Q: What does HSE give for the S(C)–C(Si) complex in 4H-CSi (#186) (most stable configuration of each charge state) (remark: not checked against measurements)?
A: The minimum eigenvalue of the elastic dipole tensor P(q = +1), electron chemical potential at the VBM (positive for a defect that expands the host) is -6.4 eV, the middle eigenvalue of the elastic dipole tensor, charge state +1, EF at the valence band maximum (positive for lattice expansion) is -1.1 eV and the largest elastic dipole eigenvalue at charge +1, Fermi energy at the valence-band maximum (positive if the lattice expands) is 14.4 eV.

Task: estimate the r²SCAN result for Ge on Al's site next to Sc on Al's site in wurtzite AlN (P63mc) (in its lowest form at each charge) (remark: not checked against measurements).
Answer: minimum eigenvalue of the elastic dipole tensor P(q = -1), electron chemical potential at the VBM (positive for a defect that expands the host) 11.1 eV, middle eigenvalue of the elastic dipole tensor, charge state -1, EF at the valence band maximum (positive for lattice expansion) 22.6 eV and largest elastic dipole eigenvalue at charge -1, Fermi energy at the valence-band maximum (positive if the lattice expands) 25.0 eV

Q: What does r²SCAN give for the Sr(Hf)–F(O) complex in ordered Hf₀.₅Zr₀.₅O₂ (#7) (ordered alloy, lowest-energy configuration for each charge state) (remark: unreliable, as a carrier is only weakly bound; not checked against measurements)?
A: The minimum eigenvalue of the elastic dipole tensor P(q = -3), electron chemical potential at the VBM (positive for a defect that expands the host) is 11.8 eV, the middle eigenvalue of the elastic dipole tensor, charge state -3, EF at the valence band maximum (positive for lattice expansion) is 18.3 eV and the largest elastic dipole eigenvalue at charge -3, Fermi energy at the valence-band maximum (positive if the lattice expands) is 36.4 eV.

Task: estimate the HSE result for the Se(Si)–B(Si) complex in Si (most stable configuration of each charge state).
Answer: minimum eigenvalue of the elastic dipole tensor P(q = +1), electron chemical potential at the VBM (positive for a defect that expands the host) -7.9 eV, middle eigenvalue of the elastic dipole tensor, charge state +1, EF at the valence band maximum (positive for lattice expansion) -7.9 eV and largest elastic dipole eigenvalue at charge +1, Fermi energy at the valence-band maximum (positive if the lattice expands) -4.9 eV

Task: estimate the DD-r²SCAN result for the Zr(Ga)–Ca(Ga) complex in β-Ga₂O₃ (#12) (most stable configuration of each charge state) (remark: not checked against measurements).
Answer: lowest principal value of the force dipole tensor at defect charge q = 0 (positive when it dilates the crystal) 23.4 eV, intermediate principal elastic dipole component, charge 0 (sign convention: positive = expansive) 26.0 eV and highest principal component of the elastic dipole tensor, P_max (charge state 0, positive for expansion of the host) 29.0 eV

Task: estimate the HSE result for B on Si's site next to P on Si's site in HfSiO4 (I41/amd) (in its lowest form at each charge) (remark: the supercell may bias an open shell's anisotropy; not checked against measurements).
Answer: minimum eigenvalue of the elastic dipole tensor P(q = +1), electron chemical potential at the VBM (positive for a defect that expands the host) -20.2 eV, middle eigenvalue of the elastic dipole tensor, charge state +1, EF at the valence band maximum (positive for lattice expansion) -11.1 eV and largest elastic dipole eigenvalue at charge +1, Fermi energy at the valence-band maximum (positive if the lattice expands) -4.9 eV

Task: estimate the DD-r²SCAN result for Ta on Hf's site next to interstitial N in monoclinic HfO2 (P21/c) (in its lowest form at each charge) (remark: the pair may not be bound; the supercell may bias an open shell's anisotropy; not checked against measurements).
Answer: minimum eigenvalue of the elastic dipole tensor P(q = +3), electron chemical potential at the VBM (positive for a defect that expands the host) -4.8 eV, middle eigenvalue of the elastic dipole tensor, charge state +3, EF at the valence band maximum (positive for lattice expansion) 3.6 eV and largest elastic dipole eigenvalue at charge +3, Fermi energy at the valence-band maximum (positive if the lattice expands) 8.3 eV

Q: What does r²SCAN give for N on Ge's site next to a vacancy of Ge in diamond-cubic Ge (Fd-3m) (in its lowest form at each charge) (remark: the spin is unsure)?
A: The minimum eigenvalue of the elastic dipole tensor P(q = -1), electron chemical potential at the VBM (positive for a defect that expands the host) is -21.3 eV, the middle eigenvalue of the elastic dipole tensor, charge state -1, EF at the valence band maximum (positive for lattice expansion) is -21.3 eV and the largest elastic dipole eigenvalue at charge -1, Fermi energy at the valence-band maximum (positive if the lattice expands) is -2.1 eV.